Simulation summary

trigonal Co3CuAl6 in P3m1 / PBEsol / average volume per atom: 13.7 Å³ per atom
orthorhombic MoRu2Al6 in Fmmm / PBEsol+DMFT / largest lasting magnetic moment of any d shell in the paramagnetic regime: 0.334 μB / max. d-shell μ_inst: 1.696 μB / quasiparticle mass enhancement factor m*/mb: 1.153